Calculated properties

compound & symmetry & system & method & remark & result \\
\hline
In$_3$PdSc$_4$(110) surface & P4/mmm & 9.3 Å thick & DFT-HSE06 & - & D(E) averaged from about 0.2 eV below to about 0.2 eV above E$_F$ 0.503 states/eV per atom \\
Fe$_2$NiSe$_4$ & C2/m & - & DFT-r2SCAN & doubtful & D(E) averaged from about 0.2 eV below to about 0.2 eV above E$_F$ 0.617 states/eV per atom; spin polarization near the Fermi level -12.60 %; largest local spin magnetic moment μ$_{spin}$ 2.264 Bohr magnetons \\
Ba$_2$CuZn(10$\bar{1}$1) surface & P6$_3$/mmc & 11.2 Å thick & DFT-PBEsol & - & D(E) averaged from about 0.2 eV below to about 0.2 eV above E$_F$ 0.966 states/eV per atom \\
FeGeNb(010) surface & Pnma & 7.6 Å thick & HSE03 & - & D(E) averaged from about 0.2 eV below to about 0.2 eV above E$_F$ 0.393 states/eV per atom; spin polarization near the Fermi level -15.14 %; largest local spin magnetic moment μ$_{spin}$ 3.220 Bohr magnetons \\
As$_2$BaIr$_2$ & I4/mmm & - & DFT-PBEsol & - & D(E) averaged from about 0.2 eV below to about 0.2 eV above E$_F$ 0.546 states/eV per atom; G$_{VRH}$ 46.40 GPa; Hill-averaged Young's modulus 120.0 GPa; elastic modulus C$_{11}$ 199.9 GPa; elastic modulus C$_{12}$ 86.78 GPa; elastic modulus C$_{13}$ 59.05 GPa \\
Al$_2$Co$_2$Ni$_3$(001) surface & C2/m & 11.2 Å thick & DFT-PBEsol & - & D(E) averaged from about 0.2 eV below to about 0.2 eV above E$_F$ 1.130 states/eV per atom; spin polarization near the Fermi level -53.29 %; largest local spin magnetic moment μ$_{spin}$ 1.600 Bohr magnetons \\
Al$_3$Co(0001) surface & P6$_3$/mmc & 7.5 Å thick & DFT-HSE06 & - & D(E) averaged from about 0.2 eV below to about 0.2 eV above E$_F$ 0.447 states/eV per atom \\
MoV$_5$(010) surface & C2/m & 8.5 Å thick & optB88-vdW & - & D(E) averaged from about 0.2 eV below to about 0.2 eV above E$_F$ 1.329 states/eV per atom \\
ScAu2AgGa2 & P-3m1 & (11-20) surface, 6.7 Å film & SOGGA & - & D(E) averaged from about 0.2 eV below to about 0.2 eV above E$_F$ 0.549 states/eV per atom \\
TaNiGa & P-62m & (10-10) surface, 5.4 Å film & HISS & - & D(E) averaged from about 0.2 eV below to about 0.2 eV above E$_F$ 0.677 states/eV per atom \\
AgCa$_2$Cu$_2$(010) surface & C2/c & 11.1 Å thick & HISS & - & D(E) averaged from about 0.2 eV below to about 0.2 eV above E$_F$ 0.421 states/eV per atom \\
V4Mo5 & I4/mmm & - & DFT-r2SCAN & - & D(E) averaged from about 0.2 eV below to about 0.2 eV above E$_F$ 0.653 states/eV per atom \\